First-principles data

Formula; Case; Method; Remark; Result
boron impurity at the (11-22)[1-100] symmetric tilt boundary in hexagonal close-packed ruthenium; 0.95 nm² per solute atom; r2SCAN; "only its sign was checked against measurements; the host has moments that may be an artifact"; "Rice-Wang change in the work of separation per solute atom (negative if embrittling) (solute at its most stable site on either fracture surface) -0.45 eV; change in the work of separation per area (solute at its most stable site on either fracture surface) -0.08 J/m²"
Co at the Σ13 (320)[001] symmetric tilt grain boundary in fcc Cu; 0.69 nm² per solute atom; PBEsol; only its sign in r2SCAN was checked against measurements; Rice-Wang change in the work of separation per solute atom (negative if embrittling) (solute left where the cleavage finds it) 0.39 eV
O impurity at the Σ5 (310)[001] symmetric tilt grain boundary in face-centered cubic Ir; 0.94 nm² per solute atom; RPBE; only its sign in r2SCAN was checked against measurements; Rice-Wang change in the work of separation per solute atom (negative if embrittling) (solute left where the cleavage finds it) -2.17 eV
Mo(Cu) Σ3 (111)/[1-10] symmetric tilt grain boundary, bcc Mo host with Cu at the boundary; 0.69 nm² per solute atom; RPBE; only its sign in r2SCAN was checked against measurements; Rice-Wang change in the work of separation per solute atom (negative if embrittling) (solute left where the cleavage finds it) -0.35 eV
Cu substituting for Ni at the Σ3 (111)[1-10] symmetric tilt grain boundary in NiAl with the CsCl structure; 0.57 nm² per solute atom; RPBE; not checked against measurements; Rice-Wang change in the work of separation per solute atom (negative if embrittling) (solute at its most stable site on either fracture surface) -0.45 eV
S substitution for Si at the (113) TB of C54 TiSi2; one solute atom per 0.72 nm², Miller indices for the setting with short a, intermediate b and long c; RPBE; "not checked against measurements; the fracture surfaces are metastable"; Rice-Wang change in the work of separation per solute atom (negative if embrittling) (solute left where the cleavage finds it) -1.29 eV
P at the Σ3 (111)[1-10] symmetric tilt grain boundary in fcc Rh; one solute atom per 0.75 nm²; r2SCAN; "only its sign was checked against measurements; the host has moments that may be an artifact"; "Rice-Wang change in the work of separation per solute atom (negative if embrittling) (solute at its most stable site on either fracture surface) -1.81 eV; change in the work of separation per area (solute at its most stable site on either fracture surface) -0.39 J/m²"
boron interstitial impurity at the Σ3 (111)[1-10] symmetric tilt grain boundary of CsCl-type RuAl; 0.62 nm² per solute atom; PBEsol; "not checked against measurements; the fracture surfaces are metastable"; Rice-Wang change in the work of separation per solute atom (negative if embrittling) (solute at its most stable site on either fracture surface) -1.57 eV
S at the coincidence-site interface formed by Cu(111) and wurtzite-type AlN(0001) with Al termination; areal solute density 1/0.72 nm⁻², commensurate 13:9 surface cells, θ = 13.9°, ε(AlN) = -2.2%, -2.2%; RPBE; "the same calculation in r2SCAN missed its lab check; an idealized interface, with no sites tried inside the AlN; the conductor would break within itself first"; Rice-Wang change in the work of separation per solute atom (negative if embrittling) (solute on the Cu fracture surface) -0.78 eV
Ti substituting for Co at the Σ11 (113)[1-10] symmetric tilt grain boundary in fluorite CoSi2; one solute atom per 0.94 nm²; RPBE; "not checked against measurements; the fracture surfaces are metastable"; Rice-Wang change in the work of separation per solute atom (negative if embrittling) (solute at its most stable site on either fracture surface) -0.72 eV
W substituting for Al at the Σ5 (310)[001] symmetric tilt grain boundary in L12 Al3Sc; one solute atom per 1.06 nm²; r2SCAN; not checked against measurements; "Rice-Wang change in the work of separation per solute atom (negative if embrittling) (solute left where the cleavage finds it) 1.13 eV; change in the work of separation per area (solute left where the cleavage finds it) 0.17 J/m²; free-surface segregation energy from a substitutional site in bulk Al3Sc (negative if bound) (solute left where the cleavage finds it) -0.37 eV"
Ni at the Cu(111)/3C-SiC(111) coincidence interface with Si-terminated SiC; areal solute density 1/0.72 nm⁻², commensurate 13:9 surface cells, θ = 13.9°, ε(SiC) = -1.4%, -1.4%; RPBE; "the same calculation in r2SCAN missed its lab check; an idealized interface, with no sites tried inside the SiC; the conductor would break within itself first"; Rice-Wang change in the work of separation per solute atom (negative if embrittling) (solute on the Cu fracture surface) 0.19 eV
Si-segregated Cu(111)/Ru(0001) coincidence interface; 1 solute per 0.72 nm², 13:12 surface unit cell match, twist angle 16.1°, Ru strain -2.7% and -2.7%; r2SCAN; "this method missed its lab check; an idealized interface, with no sites tried inside the Ru; the conductor would break within itself first"; "Rice-Wang change in the work of separation per solute atom (negative if embrittling) (solute on the Ru fracture surface) 0.12 eV; change in the work of separation per area (solute on the Ru fracture surface) 0.03 J/m²"
Ti at the Mo(001)/TiN(001) coincidence interface; areal solute density 1/0.79 nm⁻², commensurate 8:9 surface cells, θ = 45°, ε(TiN) = -0.7%, -0.7%; PBEsol; "the same calculation in r2SCAN missed its lab check; an idealized interface, with no sites tried inside the TiN"; Rice-Wang change in the work of separation per solute atom (negative if embrittling) (solute on the TiN fracture surface) 3.66 eV
Si substituting for Al at the coincidence interface of Al-terminated θ-CuAl2(001) with O-terminated α-quartz SiO2(0001); areal solute density 1/1.08 nm⁻², commensurate 3:5 surface cells, θ = 15°, ε(SiO2) = 3.5%, -0.4%; PBEsol; "the same calculation in r2SCAN missed its lab check; an idealized interface, with no sites tried inside the SiO2; the partner has distorted; the fracture surfaces are metastable; the conductor would break within itself first; the bare oxygen-rich face may have a lower form"; Rice-Wang change in the work of separation per solute atom (negative if embrittling) (solute on the CuAl2 fracture surface) 0.05 eV
B at the coincidence interface of Ru(0001) with bcc Ta(110); one solute atom per 0.76 nm², matched at 6:5 surface cells, rotated by 19.5°, Ta strained by 0.2% and -1.8%; PBEsol; "the same calculation in r2SCAN missed its lab check; an idealized interface, with no sites tried inside the Ta; the conductor would break within itself first"; Rice-Wang change in the work of separation per solute atom (negative if embrittling) (solute on the Ru fracture surface) 0.12 eV